Calculated properties

With PET-OMAD-S (machine-learned potential), we obtain for HfNb2Se6Te2Zr (Pm, monoclinic) (remark: doubtful: it includes the strain energy of another functional's geometry) an enthalpy of mixing ΔH_mix from the Pm end members HfNbSe3Te and ZrNbSe3Te of 1.871 meV/atom.